Relaxed structures from a DFT study of the Sb vacancy at the Al core of the 30° Shockley partial in AlSb (F-43m)

They can include metastable forms and reference structures, such as a clean host or a free molecule. Learned potentials proposed many of the starting structures, and made any amorphous part.

The defect in the perfect supercell (Al288Sb287, charge +1), relaxed in r2SCAN:
575
Lattice="22.7057 -21.4071 0 22.7057 21.4071 0 0 0 17.4789" pbc="T T T"
Sb 17.657 -15.162 -0.001
Sb 12.612 -11.598 -0.001
Sb 22.703 -8.027 -0.001
Al 10.093 -7.134 -0.002
Sb 25.225 -4.461 0.003
Sb 32.806 -4.407 0.009
Sb 40.378 -4.449 0.012
Al 5.054 -3.563 -0.002
Al 20.18 -3.564 -0.001
Al 27.745 -3.569 0.005
Sb 27.75 -0.897 0.005
Sb 35.322 -0.886 0.008
Sb 42.895 -0.886 0.003
Al 0.009 0.005 -0.001
Al 22.704 0 0.001
Al 30.276 -0.024 0
Al 37.849 0.005 0.01
Sb 30.278 2.655 0.002
Sb 37.843 2.678 0.003
Al 25.228 3.564 0.001
Al 32.796 3.56 0.003
Al 40.367 3.57 0.001
Sb 25.229 6.24 -0.001
Sb 32.796 6.236 0.001
Al 27.754 7.127 0.001
Al 35.318 7.133 0
Sb 27.753 9.804 0
Al 30.275 10.701 0
Sb 15.151 13.365 0.047
Sb 22.712 13.379 0
Sb 30.277 13.378 -0.001
Al 17.696 14.289 0.002
Al 25.237 14.271 0
Sb 25.236 16.948 0
Al 20.203 17.848 0.004
Al 35.348 -3.553 0.053
Al 32.572 -6.99 0.381
Al 13.856 3.631 2.144
Sb 13.834 6.33 2.104
Sb 16.37 9.825 2.149
Al 11.349 10.684 2.107
Al 21.448 -17.835 2.183
Sb 21.443 -15.16 2.182
Sb 29.009 -15.159 2.176
Al 16.397 -14.269 2.185
Al 23.966 -14.27 2.179
Sb 16.395 -11.593 2.183
Sb 23.963 -11.594 2.18
Sb 31.529 -11.59 2.175
Al 11.352 -10.704 2.184
Al 18.917 -10.699 2.183
Al 26.486 -10.708 2.179
Sb 11.354 -8.027 2.183
Sb 18.92 -8.022 2.184
Sb 26.479 -8.031 2.188
Sb 34.089 -8.043 2.243
Al 13.876 -7.132 2.183
Al 21.443 -7.132 2.185
Al 28.992 -7.127 2.22
Al 36.596 -7.089 2.214
Sb 6.312 -4.458 2.183
Sb 13.876 -4.454 2.181
Sb 21.443 -4.457 2.185
Sb 29.007 -4.457 2.196
Sb 36.601 -4.433 2.224
Al 8.834 -3.561 2.181
Al 16.397 -3.558 2.181
Al 23.965 -3.567 2.19
Al 31.521 -3.558 2.238
Al 39.13 -3.549 2.201
Sb 1.266 -0.89 2.184
Sb 8.833 -0.883 2.178
Sb 16.395 -0.88 2.176
Sb 23.966 -0.892 2.187
Sb 31.538 -0.889 2.199
Sb 39.112 -0.88 2.193
Al 3.789 0.003 2.182
Al 11.354 0.016 2.175
Al 18.92 0.005 2.181
Al 26.489 -0.003 2.192
Al 34.062 0.003 2.2
Al 41.638 0.009 2.189
Sb 3.785 2.679 2.18
Sb 11.35 2.697 2.168
Sb 18.919 2.682 2.176
Sb 26.49 2.671 2.188
Sb 34.059 2.675 2.19
Sb 41.63 2.682 2.186
Al 6.308 3.572 2.177
Al 21.444 3.567 2.182
Al 29.016 3.553 2.188
Al 36.582 3.57 2.189
Sb 21.443 6.244 2.179
Sb 29.015 6.231 2.186
Sb 36.58 6.244 2.186
Al 8.824 7.139 2.171
Al 16.38 7.148 2.162
Al 23.968 7.131 2.184
Al 31.536 7.13 2.186
Sb 23.968 9.808 2.182
Sb 31.535 9.807 2.185
Al 18.905 10.703 2.165
Al 26.494 10.697 2.186
Sb 18.926 13.379 2.191
Sb 26.494 13.374 2.185
Al 21.454 14.275 2.184
Al 29.017 14.271 2.184
Sb 21.452 16.949 2.189
Al 23.977 17.841 2.185
Sb 15.12 2.711 4.331
Sb 17.648 6.254 4.347
Al 12.608 7.146 4.336
Sb 12.604 9.823 4.313
Al 15.129 10.701 4.348
Sb 22.707 -18.729 4.368
Al 25.23 -17.838 4.366
Sb 17.659 -15.16 4.369
Sb 25.225 -15.162 4.365
Al 20.181 -14.268 4.367
Al 27.748 -14.274 4.363
Sb 12.612 -11.595 4.369
Sb 20.18 -11.592 4.367
Sb 27.745 -11.597 4.363
Al 15.134 -10.7 4.368
Al 22.703 -10.702 4.367
Al 30.266 -10.71 4.365
Sb 15.138 -8.023 4.368
Sb 22.705 -8.026 4.37
Sb 30.271 -8.033 4.385
Al 10.093 -7.134 4.367
Al 17.66 -7.128 4.37
Al 25.226 -7.134 4.381
Al 32.781 -7.124 4.434
Sb 10.093 -4.457 4.365
Sb 17.659 -4.45 4.368
Sb 25.228 -4.46 4.377
Sb 32.801 -4.455 4.407
Sb 40.377 -4.455 4.381
Al 5.051 -3.568 4.368
Al 12.614 -3.559 4.364
Al 20.183 -3.563 4.371
Al 27.747 -3.568 4.39
Al 35.32 -3.551 4.405
Sb 5.048 -0.892 4.367
Sb 12.612 -0.881 4.359
Sb 20.182 -0.887 4.368
Sb 27.751 -0.895 4.38
Sb 35.324 -0.883 4.385
Sb 42.894 -0.888 4.373
Al 0.007 0.003 4.37
Al 7.57 0.002 4.364
Al 15.129 0.027 4.35
Al 22.706 -0.001 4.374
Al 30.273 -0.007 4.394
Al 37.848 0.008 4.38
Sb 7.567 2.679 4.362
Sb 22.705 2.675 4.369
Sb 30.277 2.666 4.379
Sb 37.844 2.68 4.374
Al 10.088 3.573 4.358
Al 17.651 3.577 4.355
Al 25.23 3.562 4.375
Al 32.798 3.565 4.378
Al 40.368 3.573 4.371
Sb 10.087 6.25 4.353
Sb 25.229 6.238 4.37
Sb 32.797 6.24 4.373
Al 20.175 7.137 4.358
Al 27.756 7.12 4.375
Al 35.319 7.136 4.372
Sb 20.172 9.814 4.352
Sb 27.754 9.799 4.371
Al 22.7 10.701 4.362
Al 30.275 10.699 4.37
Sb 15.14 13.379 4.376
Sb 22.707 13.377 4.369
Sb 30.276 13.376 4.369
Al 17.665 14.278 4.374
Al 25.233 14.269 4.369
Sb 25.233 16.945 4.37
Al 20.195 17.845 4.375
Sb 29.008 -15.165 6.546
Al 23.963 -14.271 6.55
Sb 31.529 -11.599 6.543
Sb 13.874 -4.452 6.55
Al 16.393 -3.55 6.548
Sb 8.83 -0.891 6.549
Sb 16.388 -0.869 6.542
Al 11.351 0.005 6.546
Al 18.916 0.008 6.549
Sb 11.35 2.681 6.542
Sb 18.913 2.685 6.543
Al 6.305 3.567 6.547
Al 13.872 3.573 6.534
Al 21.438 3.57 6.55
Sb 13.871 6.248 6.521
Sb 21.437 6.246 6.545
Al 8.825 7.131 6.54
Al 16.393 7.136 6.537
Sb 16.396 9.814 6.532
Sb 23.962 9.809 6.548
Al 11.343 10.698 6.51
Al 18.92 10.703 6.542
Al 21.445 -17.837 6.553
Sb 21.441 -15.161 6.552
Al 16.397 -14.268 6.554
Sb 16.395 -11.592 6.553
Sb 23.962 -11.595 6.551
Al 11.351 -10.704 6.555
Al 18.917 -10.698 6.551
Al 26.484 -10.707 6.551
Sb 11.353 -8.027 6.553
Sb 18.924 -8.021 6.555
Sb 26.49 -8.031 6.563
Sb 34.061 -8.035 6.6
Al 13.875 -7.13 6.552
Al 21.449 -7.132 6.56
Al 29.009 -7.138 6.575
Al 36.58 -7.133 6.561
Sb 6.31 -4.462 6.553
Sb 21.447 -4.457 6.557
Sb 29.015 -4.465 6.572
Sb 36.588 -4.46 6.572
Al 8.832 -3.567 6.551
Al 23.971 -3.569 6.567
Al 31.534 -3.574 6.601
Al 39.11 -3.561 6.563
Sb 1.264 -0.892 6.554
Sb 23.97 -0.894 6.561
Sb 31.541 -0.903 6.579
Sb 39.108 -0.889 6.561
Al 3.787 0 6.552
Al 26.494 -0.008 6.57
Al 34.059 0.002 6.572
Al 41.632 0.004 6.557
Sb 3.783 2.675 6.55
Sb 26.492 2.667 6.562
Sb 34.059 2.675 6.563
Sb 41.628 2.678 6.556
Al 29.021 3.542 6.576
Al 36.581 3.57 6.56
Sb 29.017 6.223 6.563
Sb 36.58 6.244 6.556
Al 23.963 7.132 6.552
Al 31.535 7.128 6.559
Sb 31.535 9.805 6.556
Al 26.489 10.696 6.552
Sb 18.923 13.379 6.555
Sb 26.492 13.373 6.553
Al 21.448 14.273 6.554
Al 29.015 14.269 6.553
Sb 21.451 16.947 6.558
Al 23.975 17.839 6.555
Sb 22.704 -18.732 8.738
Al 25.227 -17.841 8.735
Sb 17.657 -15.163 8.739
Sb 25.223 -15.165 8.734
Al 20.179 -14.269 8.737
Al 27.745 -14.276 8.731
Sb 12.612 -11.598 8.74
Sb 20.175 -11.593 8.735
Sb 27.745 -11.6 8.732
Al 15.133 -10.701 8.738
Al 22.697 -10.702 8.733
Al 30.27 -10.718 8.736
Sb 15.136 -8.024 8.737
Sb 22.716 -8.026 8.745
Al 10.092 -7.135 8.738
Al 17.657 -7.127 8.736
Sb 10.092 -4.457 8.737
Sb 40.371 -4.46 8.744
Sb 17.655 -4.448 8.734
Al 5.05 -3.569 8.738
Al 12.614 -3.561 8.736
Al 20.179 -3.562 8.738
Sb 5.047 -0.893 8.736
Sb 12.612 -0.884 8.733
Sb 20.178 -0.886 8.735
Sb 42.891 -0.891 8.741
Al 0.004 0.001 8.739
Al 7.569 -0.001 8.734
Al 15.131 0.017 8.734
Al 22.702 0.001 8.741
Al 37.843 0.001 8.745
Sb 7.566 2.675 8.731
Sb 15.126 2.697 8.731
Sb 22.701 2.677 8.736
Sb 37.842 2.675 8.743
Al 10.087 3.568 8.728
Al 17.654 3.573 8.73
Al 25.226 3.564 8.742
Al 40.365 3.569 8.74
Sb 10.086 6.243 8.724
Sb 17.653 6.25 8.726
Sb 25.226 6.24 8.737
Sb 32.796 6.233 8.745
Al 12.61 7.125 8.709
Al 20.178 7.136 8.732
Al 27.752 7.127 8.742
Al 35.317 7.132 8.742
Sb 12.617 9.794 8.676
Sb 20.179 9.812 8.73
Sb 27.751 9.804 8.738
Al 15.132 10.697 8.716
Al 22.705 10.701 8.736
Al 30.273 10.7 8.739
Sb 15.138 13.373 8.737
Sb 22.708 13.377 8.737
Sb 30.275 13.377 8.739
Al 17.66 14.274 8.737
Al 25.233 14.268 8.739
Sb 25.233 16.944 8.739
Al 20.189 17.842 8.741
Sb 30.277 -8.042 8.753
Al 32.792 -7.151 8.804
Al 25.244 -7.139 8.758
Sb 25.238 -4.464 8.752
Sb 32.806 -4.482 8.781
Al 27.764 -3.58 8.766
Al 35.32 -3.571 8.754
Sb 27.759 -0.906 8.757
Sb 35.322 -0.897 8.752
Al 30.294 -0.055 8.79
Sb 30.284 2.632 8.764
Al 32.795 3.557 8.751
Al 21.443 -17.839 10.923
Sb 21.439 -15.164 10.921
Sb 29.008 -15.166 10.913
Al 16.393 -14.273 10.924
Al 23.962 -14.274 10.919
Sb 16.393 -11.597 10.922
Sb 23.953 -11.597 10.916
Sb 31.533 -11.596 10.917
Al 11.351 -10.704 10.924
Al 18.915 -10.7 10.921
Al 26.473 -10.709 10.91
Sb 11.353 -8.027 10.923
Sb 18.918 -8.023 10.921
Sb 26.519 -8.035 10.943
Al 13.875 -7.132 10.922
Al 21.442 -7.134 10.923
Al 36.55 -7.135 10.898
Sb 6.311 -4.46 10.923
Sb 13.874 -4.454 10.921
Sb 21.442 -4.458 10.923
Sb 36.586 -4.466 10.934
Al 8.833 -3.564 10.922
Al 16.395 -3.557 10.921
Al 23.964 -3.568 10.929
Al 39.107 -3.566 10.924
Sb 1.264 -0.893 10.923
Sb 8.831 -0.887 10.92
Sb 16.393 -0.879 10.919
Sb 23.964 -0.893 10.926
Sb 39.106 -0.894 10.928
Al 3.788 0 10.921
Al 11.352 0.009 10.919
Al 18.917 0.006 10.92
Al 26.488 -0.006 10.933
Al 34.052 -0.022 10.94
Al 41.63 0.001 10.926
Sb 3.783 2.675 10.92
Sb 11.35 2.687 10.916
Sb 18.916 2.682 10.916
Sb 26.489 2.67 10.927
Sb 34.056 2.656 10.934
Sb 41.625 2.675 10.925
Al 6.306 3.566 10.915
Al 13.866 3.596 10.92
Al 21.441 3.569 10.921
Al 29.015 3.554 10.932
Al 36.577 3.559 10.929
Sb 21.442 6.245 10.917
Sb 29.014 6.231 10.926
Sb 36.577 6.236 10.926
Sb 13.858 6.281 10.921
Al 8.821 7.14 10.905
Al 16.392 7.137 10.912
Al 23.966 7.133 10.922
Al 31.534 7.13 10.927
Sb 16.393 9.814 10.906
Sb 23.967 9.809 10.921
Sb 31.534 9.807 10.924
Al 11.368 10.678 10.855
Al 18.92 10.699 10.917
Al 26.492 10.699 10.923
Sb 18.929 13.376 10.915
Sb 26.493 13.375 10.924
Al 21.455 14.273 10.924
Al 29.016 14.271 10.924
Sb 21.45 16.948 10.925
Al 23.975 17.839 10.924
Sb 34.053 -8.069 10.999
Al 29.056 -7.153 10.958
Sb 29.033 -4.484 10.953
Al 31.593 -3.708 11.04
Sb 31.562 -0.997 10.978
Sb 22.704 -18.733 13.107
Al 25.226 -17.844 13.105
Sb 17.653 -15.169 13.108
Sb 25.218 -15.171 13.104
Al 20.176 -14.273 13.106
Al 27.739 -14.286 13.098
Sb 12.612 -11.598 13.108
Sb 20.174 -11.596 13.105
Sb 27.71 -11.617 13.092
Al 15.133 -10.702 13.107
Al 22.697 -10.705 13.104
Al 30.217 -10.729 13.093
Sb 30.341 -8.069 13.143
Sb 15.136 -8.025 13.107
Sb 22.703 -8.029 13.107
Al 10.093 -7.134 13.108
Al 17.657 -7.13 13.107
Al 25.225 -7.139 13.108
Sb 10.093 -4.457 13.107
Sb 17.656 -4.453 13.106
Sb 25.226 -4.464 13.113
Sb 40.373 -4.456 13.108
Al 5.052 -3.565 13.108
Al 12.614 -3.561 13.106
Al 20.18 -3.564 13.107
Al 27.748 -3.576 13.116
Al 35.272 -3.614 13.1
Sb 5.05 -0.889 13.106
Sb 12.613 -0.883 13.104
Sb 20.179 -0.888 13.106
Sb 27.752 -0.901 13.116
Sb 35.31 -0.933 13.12
Sb 42.892 -0.891 13.11
Al 0.006 0 13.109
Al 7.571 0.007 13.105
Al 15.132 0.017 13.104
Al 22.702 0.001 13.109
Al 30.28 -0.025 13.117
Al 37.833 -0.019 13.11
Sb 7.569 2.685 13.102
Sb 15.129 2.698 13.102
Sb 22.703 2.676 13.106
Sb 30.278 2.653 13.114
Sb 37.836 2.659 13.112
Al 10.09 3.58 13.1
Al 17.656 3.574 13.102
Al 25.227 3.564 13.11
Al 32.795 3.559 13.114
Al 40.359 3.561 13.109
Sb 25.228 6.24 13.108
Sb 32.796 6.235 13.111
Sb 10.085 6.26 13.092
Sb 17.657 6.25 13.097
Al 20.182 7.135 13.103
Al 27.753 7.127 13.11
Al 35.317 7.132 13.11
Al 12.589 7.188 13.109
Sb 20.183 9.812 13.101
Sb 27.753 9.805 13.108
Sb 12.567 9.885 13.099
Al 15.118 10.667 13.095
Al 22.709 10.702 13.106
Al 30.275 10.701 13.109
Sb 15.156 13.351 13.051
Sb 22.711 13.378 13.108
Sb 30.276 13.378 13.108
Al 17.695 14.282 13.105
Al 25.236 14.271 13.109
Sb 25.235 16.947 13.109
Al 20.197 17.843 13.111
Sb 32.86 -4.775 13.228
Al 33.002 -7.612 13.469
Al 33.904 -10.158 15.014
Al 21.444 -17.839 15.292
Sb 21.438 -15.164 15.291
Sb 29.03 -15.13 15.282
Al 16.395 -14.272 15.293
Al 23.961 -14.274 15.288
Sb 16.394 -11.596 15.292
Sb 23.955 -11.598 15.29
Sb 31.562 -11.522 15.251
Al 11.351 -10.704 15.293
Al 18.916 -10.701 15.291
Al 26.476 -10.711 15.283
Sb 11.353 -8.027 15.292
Sb 18.919 -8.025 15.291
Sb 26.485 -8.035 15.293
Al 13.875 -7.132 15.292
Al 21.442 -7.134 15.292
Al 29.001 -7.137 15.256
Al 36.988 -6.998 15.284
Sb 6.311 -4.458 15.293
Sb 13.875 -4.455 15.29
Sb 21.441 -4.458 15.293
Sb 29.011 -4.468 15.303
Sb 36.574 -4.409 15.306
Al 8.834 -3.563 15.291
Al 16.396 -3.558 15.29
Al 23.963 -3.568 15.296
Al 31.543 -3.616 15.254
Al 39.143 -3.554 15.301
Sb 1.27 -0.886 15.293
Sb 8.832 -0.885 15.289
Sb 16.394 -0.88 15.288
Sb 23.965 -0.893 15.295
Sb 31.544 -0.935 15.295
Sb 39.106 -0.884 15.299
Al 3.795 0.01 15.291
Al 11.353 0.011 15.288
Al 18.919 0.005 15.29
Al 26.487 -0.004 15.297
Al 34.054 -0.013 15.295
Al 41.637 0.003 15.296
Sb 3.795 2.689 15.289
Sb 11.351 2.691 15.284
Sb 18.919 2.681 15.287
Sb 26.489 2.67 15.296
Sb 34.057 2.663 15.298
Sb 41.625 2.677 15.294
Al 6.318 3.593 15.286
Al 13.866 3.598 15.284
Al 21.443 3.568 15.291
Al 29.015 3.554 15.297
Al 36.579 3.562 15.295
Sb 21.443 6.244 15.288
Sb 29.014 6.231 15.295
Sb 36.578 6.238 15.294
Sb 13.861 6.285 15.276
Al 16.395 7.14 15.28
Al 23.968 7.133 15.292
Al 31.535 7.13 15.295
Al 8.852 7.189 15.272
Sb 16.397 9.818 15.28
Sb 23.968 9.809 15.291
Sb 31.535 9.807 15.294
Al 18.924 10.7 15.286
Al 26.493 10.699 15.293
Sb 18.93 13.378 15.294
Sb 26.494 13.376 15.294
Al 21.459 14.276 15.294
Al 29.017 14.272 15.293
Sb 21.454 16.951 15.296
Al 23.98 17.844 15.294
Sb 12.486 10.039 17.248
Al 12.566 7.297 17.388
Al 15.08 10.684 17.438
Sb 22.708 -18.728 17.476
Al 25.232 -17.836 17.474
Sb 25.227 -15.161 17.472
Al 20.179 -14.269 17.477
Al 27.75 -14.271 17.468
Sb 20.176 -11.593 17.477
Sb 27.743 -11.595 17.467
Al 15.134 -10.702 17.477
Al 22.698 -10.703 17.476
Al 30.275 -10.742 17.456
Sb 30.213 -8.057 17.469
Sb 15.136 -8.025 17.476
Al 17.658 -7.13 17.476
Al 25.225 -7.135 17.477
Sb 10.093 -4.456 17.476
Sb 17.657 -4.453 17.475
Al 12.615 -3.561 17.475
Sb 5.052 -0.885 17.476
Sb 12.614 -0.883 17.472
Sb 20.181 -0.888 17.476
Al 7.574 0.014 17.473
Al 15.133 0.017 17.471
Sb 7.574 2.694 17.47
Sb 15.13 2.698 17.464
Sb 22.705 2.676 17.477
Al 10.095 3.597 17.463
Al 17.657 3.575 17.47
Sb 10.091 6.283 17.456
Sb 17.655 6.252 17.466
Al 20.181 7.134 17.472
Sb 20.183 9.812 17.471
Al 22.709 10.702 17.476
